{"formula": "GaSe", "sg": "P63/mmc", "xc": "revPBE+D3(BJ)", "density of states within about 0.2 eV of the Fermi level [states/eV per atom]": 0.298}
{"formula": "RuNiAl₂", "sg": "P4/mmm", "xc": "r²SCAN", "density of states within about 0.2 eV of the Fermi level [states/eV per atom]": 0.326, "mean Fermi velocity [10⁵ m/s]": 5.542}
{"formula": "AuCu3-type MgPd₃", "case": "(111) facet, 4.5 Å film", "xc": "WC", "density of states within about 0.2 eV of the Fermi level [states/eV per atom]": 0.954}
{"formula": "1T-titanium diselenide", "case": "ultrathin sheet, 2 layers", "xc": "SCAN", "density of states within about 0.2 eV of the Fermi level [states/eV per atom]": 0.224}
{"formula": "rock-salt titanium monocarbide", "case": "(001) facet, 12.9 Å film", "xc": "WC", "density of states within about 0.2 eV of the Fermi level [states/eV per atom]": 0.136}
{"formula": "CsCl-type MgRh", "sg": "Pm-3m", "case": "(110) facet, 6.6 Å film", "xc": "rVV10", "density of states within about 0.2 eV of the Fermi level [states/eV per atom]": 0.927}
{"formula": "AlB2-type hafnium diboride", "xc": "vdW-DF", "density of states within about 0.2 eV of the Fermi level [states/eV per atom]": 0.101}
{"formula": "TiAu₃", "sg": "I4/mmm", "case": "(100) facet, 4.3 Å film", "xc": "GGA-PBE", "density of states within about 0.2 eV of the Fermi level [states/eV per atom]": 0.931, "spin polarisation near the Fermi level [%]": 31.20, "largest spin moment on one atom [μB]": 0.429}
{"formula": "HfTi₂N₃", "sg": "Immm", "case": "(001) facet, 13.7 Å film", "xc": "GGA-PBE", "density of states within about 0.2 eV of the Fermi level [states/eV per atom]": 0.371}
{"formula": "HfMoN₂", "sg": "P-6m2", "case": "(11-20) facet, 4.4 Å film", "xc": "GGA-PBEsol", "density of states within about 0.2 eV of the Fermi level [states/eV per atom]": 0.673}
{"formula": "ZrN", "case": "(10-10) film, about 8 Å thick, with Ti for the outermost Zr", "xc": "GGA-PBE", "density of states within about 0.2 eV of the Fermi level [states/eV per atom]": 0.359}
{"formula": "Fe2PtPd", "sg": "Pmmm", "case": "(110) surface, 8.7 Å film", "xc": "GGA-PBE", "density of states within about 0.2 eV of the Fermi level [states/eV per atom]": 0.897, "largest spin moment on one atom [μB]": 3.034}